{"compound": "VIr2Pt intermetallic", "space_group": "P4/mmm", "method": "r²SCAN", "lightness in the CIE L*a*b* color space": 85, "CIELAB a*": 0.00, "yellowness (b*)": -1, "chroma in the CIE L*a*b* colour space": 1}
{"compound": "Mn4SnH2Si4B2O18", "space_group": "P-1", "system": "119Sn Mössbauer spectrum", "method": "r²SCAN", "Sn Mössbauer shift δ (w.r.t. CaSnO3 or SnO2) [mm/s]": 0.03, "Mössbauer quadrupole splitting of tin [mm/s]": 0.37, "tin electric field gradient (Vzz) [×10²¹ V/m²]": -3.99, "Sn-site field-gradient asymmetry parameter": 0.89}
{"compound": "Ba2SrLaSe4 (barium strontium lanthanum selenide)", "space_group": "P2/m", "method": "r²SCAN+rVV10", "average Bader charge of Ba [e]": 1.34, "average Bader charge of Sr [e]": 1.47, "average Bader charge of La [e]": 1.73, "average Bader charge of Se [e]": -1.47}
{"compound": "Ca3Rh2Ga4 intermetallic", "space_group": "C2/m", "method": "r²SCAN", "elastic stiffness constant C46 [GPa]": -0.3}
{"compound": "Nb2NiRuSn2 intermetallic", "space_group": "I-42d", "method": "r²SCAN", "pressure derivative of the band gap [meV/GPa]": -3.8, "calculated bandgap volume deformation potential αV [eV]": 0.62, "calculated slope of the minimum direct gap vs. ln(V/V0) [eV]": 0.64, "bulk modulus B [GPa]": 163}
{"compound": "Ba3Rh4Sb4", "space_group": "Immm", "method": "r²SCAN+rVV10", "plasma frequency [eV]": 2.69, "root-mean-square Fermi velocity [×10⁵ m/s]": 3.35, "ρ0 × λ [×10⁻¹⁶ Ω m²]": 24.8, "smallest intraband plasma frequency [eV]": 1.30, "largest principal value of ωp [eV]": 3.50, "best-axis ρλ [×10⁻¹⁶ Ω m²]": 15.2}
{"compound": "RbHgClF2", "space_group": "P4/mmm", "method": "HSE06", "calculated E_gap [eV]": 1.68}
{"compound": "Ba2RhPdZn6 intermetallic", "space_group": "Fm-3m", "method": "r²SCAN", "atomic volume [Å³/atom]": 23.2}
{"compound": "C26H20B2Br2N4O4", "space_group": "P-1", "method": "r²SCAN+rVV10", "effective mass of holes at 17° to the ac-plane normal [m₀]": 2.3, "hole effective mass at 7° from [10−1] [m₀]": 5.5, "hole effective mass at 29° from [1−10] [m₀]": 13}
{"compound": "LaIO5", "space_group": "C2/c", "method": "HSE06", "calculated E_gap [eV]": 3.02}
{"compound": "C8H13NO3", "space_group": "P-1", "method": "HSE06", "calculated lowest direct bandgap [eV]": 5.71, "calculated band gap including spin-orbit coupling [eV]": 5.53}
{"compound": "Ca2B5", "space_group": "C2/c", "method": "r²SCAN", "Ca 3d projected DOS at the Fermi level (states/eV per Ca atom)": 0.43, "B 2p projected DOS at the Fermi level (states/eV per B atom)": 0.17}